Within r2SCAN meta-GGA, LaPd2B2C [I4/mmm] is found to have a cell volume per atom of 13.4 Å³ per atom.
Within r2SCAN meta-GGA, the (10-12) surface of Zr5Ga4 [P63/mcm] is found to have a workfunction of 4.00 eV.
ZnTe, doped with 10^17.4 cm⁻³ P, grown at 930 °C with anion share 0.5 and 10^0 bar of hydrogen, annealed at 400 °C was studied in VASP (PBEsol with hybrid band edges) (remark: in holes, at the solubility limit), where its doping limit in cm⁻³ (log10) equals 19.00.
Within r2SCAN meta-GGA, Ti2AlN [P63/mmc] is found to have a volumetric mass density of 4.35 g cm⁻³, a ΔE vs. competing phases of -41 meV/atom, a cohesive energy per atom of 5.73 eV per atom and a Fermi-level density of states of 0.46 per eV per atom. Experiment gives it a density of 4.29 g/cm³ (hexagonal H phase, calculated from lattice parameters).